Calculated properties

Crystal, Space group, System, Theory, Remark, Result
Cs3AlGa2Bi3H3, R3, -, PBEsol, doubtful: the gap is so narrow that the bands may be crossed or inverted, calculated band gap 0.07 eV
Cs2CuAuCl2Br4 (100) surface, I4/mmm, 3.7 Å film, HSE06, -, electron affinity 4.72 eV
SnGe3Se3Te, Cm, -, MACE-MPA-0 (machine-learned potential), -, volume 26.1 Å³/atom
Fe-Co-Pt-Ni compound FeCoPtNi, I-4m2, "(100)-oriented surface, 3.7 Å film", PBEsol+DMFT, -, largest lasting moment of a d shell in the paramagnet 2.892 μB; largest instantaneous moment of a d shell 2.983 μB
Pd-Ni-Sn compound PdNiSn4, P4/mmm, -, MACE-MPA-0 (machine-learned potential), -, lowest optical phonon at the zone centre (negative if imaginary) 60.11 cm⁻¹
hafnium zirconium zinc phosphide Hf2ZrZnP, Cmc2_1, -, GAM, doubtful: it relaxed to a cell whose proportions differ from the given one's by over 8%, calculated band gap 0.00 eV
Al3PSb2, Pm, "neutral missing Sb atom (site 2 of 4), 48-atom cell", r2SCAN, -, mean outward shift of the defect site's first shell of neighbours -0.182 Å; largest shift of a host atom 0.647 Å
cesium silver chloride CsAgCl3, I4/mmm, "Rb substituting for Cs, 1 in 6", PBEsol, -, substitution energy 0.19 eV
SrSnGeO5, C2/c, "Si substituting for Sn, 1 in 4", LDA, doubtful: it includes the strain energy of another functional's geometry, substitution energy -2.60 eV
Sn5GeSe6, C2/m, "neutral Se vacancy (site 1 of 2), 36-atom cell", r2SCAN, doubtful: the cell's symmetry or starting geometry may have kept it from a lower structure, mean outward shift of the defect site's first shell of neighbours -0.300 Å; largest shift of a host atom 1.602 Å
strontium tin oxide Sr2Sn3O8, C2/m, -, r2SCAN, -, mean electron mass 0.36 m_e
Zr-Mo-Fe compound Zr2MoFe3, R-3m, "Y substituting for Zr, 1 in 12", r2SCAN, -, density of states within about 0.4 eV of the Fermi level 0.707 states/eV per atom; net spin moment of the cell 0.074 μB; largest spin moment on one atom 2.525 μB; spin polarisation near the Fermi level 1.11 %
cadmium mercury telluride Cd2HgTe3, Imm2, "(100)-oriented surface, 9.2 Å film", MACE-MPA-0 (machine-learned potential), -, surface energy 0.14 J/m2
In6NP2As3, P1, "Se substituting for As (site 1 of 3), 1 in 12", r2SCAN, -, calculated gap between filled and empty levels 0.000 eV
InGaAl3As5, Cm, "neutral As vacancy (site 2 of 5), 30-atom cell", HSE06, -, calculated gap between filled and empty levels 0.000 eV
Cd2Hg2SeTe3, Pmm2, "neutral missing Te atom (site 1 of 2), 32-atom cell", LDA, -, calculated widest gap near the Fermi level 0.503 eV; calculated gap between filled and empty levels 0.503 eV